We ran HSE06 (partly with r2SCAN force constants) + T-matrix and Boltzmann transport on the point defect Bᵢ in β-silicon nitride (space group P6₃/m, hexagonal) (charge state +1, free-carrier scattering neglected, defect concentration 1 × 10²⁰ cm⁻³, directionally averaged) (remark: the same calculation in r2SCAN missed its lab check on dopants that give free carriers; the defect's scattering is probably a little low; this method makes the pure crystal's conductivity far too high) and found that its phonon thermal conductivity at 300 K with mean free paths limited to 20 nm by boundary scattering is 18.7 W m⁻¹ K⁻¹, its phonon thermal conductivity at 300 K with mean free paths limited to 100 nm by boundary scattering is 37.9 W m⁻¹ K⁻¹ and its phonon thermal conductivity at 300 K with mean free paths limited to 1000 nm by boundary scattering is 69.9 W m⁻¹ K⁻¹.
When the point defect Mn(Ga) in IGZO (space group P2/m, monoclinic) (Ga and Zn ordered in rows, charge 0, spin 2, about Cs symmetry, nucleus: In with 6 O at 2.14 to 2.25 Å, 3.63 Å from the atom with the most spin, mean of 2 alike) is calculated with DD-PBE0 on HSE06 geometries (remark: the sign means little, as η is near 1), the ¹¹⁵In nuclear quadrupole coupling constant is -160 MHz.
We ran r2SCAN meta-GGA on wz-Al₀.₈₃Sc₀.₁₇N with a cation-site La concentration of 2.08% (fully relaxed, single Al₃₉Sc₈LaN₄₈ SQS) (remark: the same calculation in r2SCAN+rVV10 missed its lab check) and found that its electronic dielectric constant in the basal plane is 4.72 and its εzz^∞ (z ∥ c) is 4.88.
We ran RPBE on molybdenum (space group Im3̄m, cubic) (constant hydrostatic P = −2 GPa, tension ∥ [111], other σij relaxed, σ and ε referenced to the state under P alone) (remark: past the first instability in r2SCAN) and found that its σ_true at 22.5% tensile strain is 27.9 GPa, its σ_true at 25% tensile strain is 27.8 GPa and its σ_true at 27.5% tensile strain is 27.0 GPa.
We ran HSE06 on r2SCAN geometries on an O atom (neighbours Zn at 1.89 Å (which has 2 O), Zn at 1.97 Å (4 O), Zn at 2.00 Å (4 O), Zn at 2.12 Å (4 O); 3.31 Å from the defect) at an O vacancy (charge +1; the missing O was bonded to 4 Zn; nearest metals Zn at 1.7 Å, Zn at 1.9 Å, Zn at 2.1 Å, Zn at 2.5 Å and Zn at 3.4 Å) in amorphous Ga-Zn-O with Ga:Zn = 1:5 (remark: not checked against measurements; a learned potential made the glass; this form is never the stable one in HSE06) and found that its ¹⁷O isotropic hyperfine coupling constant is -35.9 MHz, its oxygen-17 principal hyperfine parameter A of smallest magnitude is -21.8 MHz, its intermediate-magnitude principal value of the ¹⁷O hyperfine tensor is -22.3 MHz and its principal ¹⁷O hyperfine coupling constant of largest magnitude is -63.6 MHz.
We ran r2SCAN+rVV10 on the etch step *NH + HCl(g) → Cl (on 1 Ga) + *NH-H (HCl splitting its H-Cl bond) on GaN(101̄0) with coadsorbed NH₂ (one on each surface Ga) and H (one on each surface N) (cell area 0.99 nm²) (remark: the saddle covers only a later part of the step) and found that its N-H distance at the transition state (a bond that the reaction forms) is 1.02 Å and its scissile Cl–H bond length in the transition structure is 2.03 Å.
We ran DD-r2SCAN on the Hᵢ–V(Hf) center in HZO (space group Pc, monoclinic) (alloy with ordered site occupancies, energetically preferred defect structure taken separately for each charge) (remark: not checked against measurements) and found that its relaxation volume in charge state -3 with the Fermi level at the valence band maximum is 7.0 Å^3, its relaxation volume at charge -3, Fermi level at the bottom of the conduction band is 0.5 Å^3, its strain derivative of the defect formation energy, dE_f/dε, for biaxial tension in the (001) plane, q = -3, EF at the VBM is -71 meV/% and its slope of defect formation energy vs. tensile strain, uniaxial stress along [100], charge -3, Fermi level at the valence band edge is 26 meV/%.
We ran DFT (PBEsol) on polar Pca2₁ HfO₂ containing Mn on 6.25% of cation sites together with compensating O-site vacancies on 3.12% of O sites (zero stress, one Hf₃₀Mn₂O₆₂ SQS supercell, coherent switching, oxygen moving across the cation planes, Pbcm pathway) (remark: the same calculation in r2SCAN+rVV10 missed its lab check; real films switch at far lower fields) and found that its homogeneous-switching coercive field from the path's steepest slope, forward is 17.6 MV/cm and its intrinsic coercive field from the maximum slope of the switching path, backward is 17.6 MV/cm.
We ran ωB97X-D3(BJ) on gaseous Rh(OAc)2⁺ (singlet, cation of: bis(acetato)rhodium) (remark: a ground state's spin is unsure) and found that its zero-point energy correction is 2.845 eV.
When the reaction O-H* + Hf(OiPr)4 → O-Hf(OiPr)3* + iPrOH (Hf(OiPr)4 = tetraisopropoxohafnium) at a full inhibitor layer of acetic acid (bound by AcOH + OH* → C2H3O2* + H2O; 3.4 per nm²) on amorphous SiO₂ with 4.1 OH/nm² (surface cell area 1.45 nm²) is calculated with HSE06-D3(BJ)//r2SCAN+rVV10 (remark: not checked against measurements; from a constrained structure, not a true saddle; one patch of a glass that a learned potential made; the slab has a lower form; the true top may be higher), the apparent activation energy relative to the separated reactants is -0.56 eV, the activation barrier relative to the adsorbed state is 0.88 eV and the ΔETS, inhibited minus uninhibited surface, each at its best site is 0.78 eV.
We ran ωB97M-V//ωB97X-D3(BJ) on the dissociation of an isolated MoSCl molecule into MoCl and S⁻ upon capture of a free electron (remark: not checked against measurements; unsure, as CCSD(T) disagrees) and found that its thermochemical reaction threshold ΔE(0 K) is 2.12 eV.
When regular Zn-O bonding site near the all-amorphous interface of Al₂O₃ on InGaZn₄O₇ (0.2 Å into the amorphous Al2O3 from interface 1, total charge 0, reaction: among the atoms of Zn-O + HF, a step that breaks Zn-O, O-H, O-Al, Al-O, Al-O, Al-O, Al-O and F-H and forms Ga-O, O-Al, O-Al, O-Al, Al-O, Al-F, Al-O, Al-O, Al-O, Al-F, Al-O and O-H) is calculated with RPBE (remark: one path at one site in one model; a more direct path may be much lower; an end point may not be fully relaxed; more than one step, with one saddle converged; the products have a lower arrangement; not checked against measurements), the back-reaction barrier, Eb,rev is 0.71 eV.
When substitutional Ge at the Σ5(210)[001] symmetric tilt grain boundary in fcc Cu (boundary decorated with one Ge atom per 0.14 nm², elongated along its normal at 0 K with the cross-section held fixed, bicrystal cell of 30 sites, smallest width 3.6 Å, interboundary distance 12 Å) is calculated with RPBE (remark: not checked against measurements; usually a few % past an instability), the ideal tensile strength (maximum normal stress) is 10.8 GPa.
When a shorted BaTiO₃-based FeCAP (P4mm phase, (001) orientation) with Au(001) electrodes (17 cation planes thick, ending in TiO2, fcc Au strained to fit the film, abrupt single-domain model) is calculated with r2SCAN+rVV10 (remark: this method missed its lab check; sensitive to the k-mesh; carriers spilled into the film in r2SCAN+rVV10, so barriers and fields reflect a pinned band edge, not the interface; includes any change in the interface's bonding), the change in electron Schottky barrier height on polarization reversal (P away from minus toward the electrode) is 0.17 eV, the n-type SBH difference between polarization states (away from minus toward the electrode, scaled to large film thickness) is 0.30 eV and the effective electrode screening length (λ_eff) is 0.038 Å.
When the reaction SnH4(g) + H* → SnH3* + H2(g) (exchange with a surface group; the two bonds swap partners) at a surface Ge atom next to Si on Si(001)-2x1:H (2.36 nm² supercell) is calculated with RPBE//r2SCAN+rVV10 (remark: not checked against measurements), the Ea from the adsorbed state is 1.69 eV, the TS energy vs. separated reactants is 1.89 eV, the reverse barrier from the adsorbed products is 2.15 eV and the overall energy barrier including desorption (largest rise from any state to a later one) is 1.89 eV.
We ran r2SCAN meta-GGA on antifluorite dirhodium phosphide (remark: not checked against measurements) and found that its fraction of the total Fermi surface area in closed hole pockets is 100 %.